DFT results

Within r2SCAN+rVV10, the band of the wag of CH2 bonded to C and Si (mixed with the rock of CH3 bonded to C; one mode per cell) at the reacting site after the step O-H* + Si(nPr)(OMe)3 → O-Si(nPr)(OMe)2* + MeOH on α-cristobalite SiO<sub>2</sub>(101) surface with 4.9 single silanol groups per nm² (slab model with a cell area of 1.6 nm²) (remark: the product may have lower forms) is found to have a relative contribution of the named vibration to the band of 48 %.
The band of the wag of GeH2 bonded to Ge (one mode per cell) at the reacting site after the step Ge2H6(g) → Ge2H5* + H* (at neighbouring atoms of two dimers in one row (bare Si and bare Si)) on bare silicon (001) surface with a 2×1 reconstruction (slab model with a cell area of 2.4 nm²) was studied in r2SCAN+rVV10 (remark: the product may have lower forms), where its relative contribution of the named vibration to the band equals 78 %.